DFT results

* ordered In0.5Ga0.5P0.5As0.5 (I2_12_12_1), -1.5% uniaxial strain along [010]: DFT (PBE) energy relative to the unstrained cell 1.072 meV/atom, uniaxial stress, positive in tension -0.903 GPa
* RbCaInP2 (P-4m2), +2.4% biaxial strain in the (001) plane: PBEsol+D3(BJ) energy relative to the unstrained cell 7.315 meV/atom, mean in-plane stress, positive in tension 1.570 GPa
* ordered Ge0.5Sn2.5N4 (F-43m), +3% uniaxial strain along [001], other dimensions held: DFT (PBEsol) energy relative to the unstrained cell 9.266 meV/atom, uniaxial stress, positive in tension 7.882 GPa
* Cs2LiAsI6 (P4/mmm), +1% biaxial strain in the (001) plane: PET-MAD-S 1.6 (machine-learned potential) energy relative to the unstrained cell 0.775 meV/atom, mean in-plane stress, positive in tension 0.300 GPa
* GeSiO4 (P-421m), +2.4% biaxial strain in the (001) plane, other dimensions held: PET-OMat-S (machine-learned potential) energy relative to the unstrained cell 12.83 meV/atom, mean in-plane stress, positive in tension 8.931 GPa
* ordered Ta0.2Nb0.8C (R-3m), +4.5% biaxial strain in the (0001) plane: PET-OMAD-S (machine-learned potential) energy relative to the unstrained cell 55.36 meV/atom, mean in-plane stress, positive in tension 18.50 GPa
* ordered Ge0.5Si0.5N (R3m), -2% biaxial strain in the (0001) plane: MACE-MPA-0+D3(BJ) (machine-learned potential) energy relative to the unstrained cell 10.29 meV/atom, mean in-plane stress, positive in tension -6.322 GPa
* LuInTa2O8 (P2), +3% biaxial strain in the (001) plane, other dimensions held: PET-OMat-S+D3(BJ) (machine-learned potential) energy relative to the unstrained cell 24.50 meV/atom, mean in-plane stress, positive in tension 9.874 GPa
* NbTi5C2N2 (C2), +2% biaxial strain in the (001) plane, other dimensions held: GFN1-xTB (tight binding) energy relative to the unstrained cell 12.54 meV/atom, mean in-plane stress, positive in tension 8.809 GPa
* epsilon-TaN (P-62m), +1% biaxial strain in the (0001) plane: PET-OMAD-S (machine-learned potential) energy relative to the unstrained cell 4.386 meV/atom, mean in-plane stress, positive in tension 6.100 GPa
* CuAu-ordered GaAlN2 (P-4m2), -0.5% biaxial strain in the (110) plane: SevenNet-l3i5 (machine-learned potential) energy relative to the unstrained cell 0.417 meV/atom, mean in-plane stress, positive in tension -1.203 GPa
* SnSi2Ge3 (I-4m2), +3.6% shear strain between [100] and [001]: GFN1-xTB (tight binding) energy relative to the unstrained cell 3.588 meV/atom, shear stress 1.311 GPa